Calculated properties

According to HSE06-D3(BJ)//r²SCAN+rVV10, tetraisopropoxohafnium adsorbed on methyl-functionalized amorphous SiO2 (model of SiOCH) with 2.8 Si-CH3/nm² and 1.4 OH/nm² (surface cell area 1.45 nm²) (remark: not checked against measurements; one patch of a glass that a learned potential made; the slab may have a lower form) has a molecular adsorption energy (negative if bound) of -1.48 eV.
At the r²SCAN+rVV10 level, MoOCl4 adsorbed on a full inhibitor layer of aniline (bound by aniline → C6H6N* + ½ H2; 2.0 per nm²) on bare (110) face of tungsten (surface cell area 1.48 nm²) (remark: not checked against measurements) shows a molecular adsorption energy (negative if bound) of -5.72 eV.
According to HSE06-D3(BJ)//r²SCAN+rVV10, HfI4 adsorbed on a full inhibitor layer of aniline (bound by aniline + OH* → C6H6N* + H2O; 4.2 per nm²), less one molecule per cell, on amorphous HfO2 with 6.7×10¹⁴ OH/cm² (surface cell area 1.19 nm²) (remark: not checked against measurements; one patch of a glass that a learned potential made) has a molecular adsorption energy (negative if bound) of -1.10 eV.
According to HSE06-D3(BJ)//r²SCAN+rVV10, aniline adsorbed on amorphous InGaZnO4 with 6.9 OH per nm² (1.16 nm² cell) (remark: not checked against measurements; one patch of a glass that a learned potential made; the slab has a lower form) has a molecular adsorption energy (negative if bound) of -1.20 eV.
According to rev-vdW-DF2//r²SCAN+rVV10, RuO4 adsorbed on β-Si3N4(0001) surface with OH and NH densities of 6.0 and 6.0 nm⁻², respectively (surface cell area 1.50 nm²) (remark: not checked against measurements; the slab has a lower form) has a molecular adsorption energy (negative if bound) of -0.33 eV.
According to rev-vdW-DF2//r²SCAN+rVV10, bis(tert-butylimido)bis(dimethylamido)molybdenum adsorbed on a full inhibitor layer of aniline (bound by aniline → C6H6N* + ½ H2; 4.5 per nm²), less one molecule per cell, on clean TiN(100) surface (surface cell area 1.78 nm²) (remark: not checked against measurements) has a molecular adsorption energy (negative if bound) of -0.63 eV.
According to optB88-vdW//r²SCAN+rVV10, tricarbonyl(trimethylenemethane)ruthenium adsorbed on a full inhibitor layer of iodoethane (bound by EtI → C2H5* + I*; 2.7 per nm²) on bare (111) face of copper (surface cell area 1.48 nm²) (remark: not checked against measurements) has a molecular adsorption energy (negative if bound) of -0.53 eV.
According to optB88-vdW//r²SCAN+rVV10, tetrakis(dimethylamido)titanium adsorbed on a full inhibitor layer of acetylacetone (enol) (bound by Hacac → C5H7O2* + ½ H2; 2.5 per nm²) on bare (0001) face of ruthenium (surface cell area 1.57 nm²) (remark: not checked against measurements) has a molecular adsorption energy (negative if bound) of -1.12 eV.